Within DFT-LDA, an antiparallel bilayer of H-WTe2 on SnS2 in AbC BaB stacking (stacking sequence read from the bottom up, capital letters denote anions, lattice-matched by strain) (remark: not checked against measurements; rough, as the gap is nearly or fully closed) is found to have an energy relative to AbC AcA stacking of 46.44 meV per unit cell, an interlayer separation measured between the facing planes of atoms of 3.166 angstrom, an electrostatic potential step Δφ across the slab (vacuum above minus below) of 312.3 mV, an interlayer shear mode (SM) frequency for rigid layers of 12.9 cm^-1 and a layer-breathing mode (LBM) frequency for rigid layers of 25.8 cm^-1.
Within r2SCAN+rVV10, an antiparallel bilayer of H-WTe2 on ZrS2 in AbC CbC stacking (stacking sequence read from the bottom up, capital letters denote anions, lattice-matched by strain) (remark: not checked against measurements; rough, as the gap is nearly or fully closed) is found to have an energy relative to AbC AcA stacking of 83.96 meV per unit cell, an interlayer separation measured between the facing planes of atoms of 3.825 angstrom and an electrostatic potential step Δφ across the slab (vacuum above minus below) of 458.6 mV.